{"compound": "Ga5ScN6", "space_group": "Pmm2", "system": "on the lattice of Ga5AlN6", "method": "LAK", "calculated band gap [eV]": 3.12}
{"compound": "In5AlP2As4", "space_group": "P4mm", "system": "-2% uniaxial strain along [110]", "method": "hybrid DFT (HSE06)", "D(E) averaged from about 0.4 eV below to about 0.4 eV above E_F [states/eV per atom]": 0.342}
{"compound": "TaNbC2", "space_group": "P-6m2", "system": "at 5 GPa", "method": "DFT (r2SCAN)", "remark": "without LO-TO splitting", "maximum zone-center phonon frequency (no LO-TO splitting) [1/cm]": 750}
{"compound": "BC8 Ge", "method": "DFT (r2SCAN)", "calculated band gap [eV]": 0.00}
{"compound": "Si3H12AlN", "space_group": "R3m", "method": "hybrid DFT (HSE06)", "calculated band gap [eV]": 5.56}
{"compound": "Al3Se2S", "space_group": "P3m1", "method": "SG4", "m_h* (harmonic average over directions) [m_0]": 0.523}
{"compound": "reidite (ZrSiO4)", "system": "at 4 GPa", "method": "DD-r2SCANH", "calculated minimum direct band gap [eV]": 7.054, "median optical transition energy E_med [eV]": 12.48}
{"compound": "AgIn2F7", "space_group": "R-3m", "system": "-1.5% uniaxial strain along [0001]", "method": "DFT (r2SCAN)", "volume per atom [A^3/atom]": 13.2}
{"compound": "Nb6Cr2Sn", "space_group": "Imm2", "system": "+1.5% biaxial strain in the (001) plane", "method": "PET-MAD-S 1.6 (machine-learned potential)", "strain-induced change in total energy [meV per atom]": 5.090, "⟨σ_∥⟩ (tension positive) [GPa]": 3.096}
{"compound": "La2NiCdO6", "space_group": "R3", "system": "R3 order with 71% unlike pairs", "method": "optB86b-vdW+U", "remark": "doubtful: it includes the strain energy of another functional's geometry", "energy per atom referenced to the R-3-ordered phase with 57% unlike pairs [meV per atom]": 149.8}
{"compound": "SiH8", "space_group": "I-4m2", "system": "at 1 GPa", "method": "r2SCAN+D3(BJ)", "remark": "doubtful", "m_e* [m_0]": 0.72}
{"compound": "CsNaTeSe", "space_group": "P3m1", "method": "hybrid DFT (HSE06)", "D_calc [g/cc]": 3.683, "mean NN distance [Å]": 3.007, "a [Å]": 5.168, "c-axis lattice parameter [Å]": 7.065, "average distance from the Na site to its 6 nearest neighbors [Å]": 3.250}